Task: estimate the rMS-RPBEl result for Ir3RuSi4Y2 (space group P-4m2, tetragonal).
Answer: density of states N(E) averaged over approximately EF ± 0.4 eV 0.488 states/eV per atom

Q: What does HSEsol give for YbHgSn (space group P63mc)?
A: The calculated bandgap is 0.00 eV.

Task: estimate the r²SCAN result for Ag2Cu2EuGe4Sr (space group C222, orthorhombic).
Answer: incompressibility 78 GPa

Task: estimate the r2SCAN+rVV10 result for the (110) surface of LiFeSi2O6 (space group C2/c) (12.6 Å film) (remark: not the ground state).
Answer: largest atomic spin magnetic moment 4.019 μ_B

Q: What does GGA-PBEsol give for the (001) surface of Y2Al3Si2 (space group C2/m) (12.9 Å film)?
A: The density of states N(E) averaged over approximately EF ± 0.2 eV is 0.420 states/eV per atom.

Q: What does HSEsol give for Hf3Nb6Al5Hg (space group Cmmm) (close pair)?
A: The density of states N(E) averaged over approximately EF ± 0.4 eV is 0.558 states/eV per atom.

Task: estimate the HSE result for the Al4Co5Ga (110) surface (space group P4/mmm, tetragonal) (6.0 Å film).
Answer: workfunction 4.70 eV

Task: estimate the r2SCAN+SOC result for the AuBaGa2 (001) surface (space group Cmcm, orthorhombic) (10.8 Å film).
Answer: density of states N(E) averaged over approximately EF ± 0.2 eV 0.528 states/eV per atom

Q: What does HSE give for the (11-20) surface of ScCuIn (space group P63/mmc) (6.7 Å film) (remark: doubtful: it includes the strain energy of another functional's geometry)?
A: The surface formation energy is 1.42 J/m2.

Q: What does SOGGA give for the Cs2I6Th (10-10) surface (space group P-3m1, trigonal) (21.7 Å film) (remark: doubtful: it includes the strain energy of another functional's geometry)?
A: The surface formation energy is 0.06 J/m2.

Q: What does r²SCAN give for CdMg2Se4Zn (space group Cm, monoclinic)?
A: The V/N is 26.0 Å³/atom.

Task: estimate the vdW-DF result for the BaGeIr (001) surface (space group P2_13, cubic) (6.7 Å film) (remark: doubtful: it includes the strain energy of another functional's geometry).
Answer: surface formation energy 0.95 J/m2